First-principles data

| formula | space group | case | method | remark | hole effective mass (harmonic mean over directions) [m_0] |
|---|---|---|---|---|---|
| Sc3LuLa4O12 | P-1, no. 2 | under uniaxial strain of +2% in the [001] direction | DFT-r2SCAN | doubtful | 1.160 |
| NaAlH4 | P42/nmc | - | DFT-PBEsol | - | 0.994 |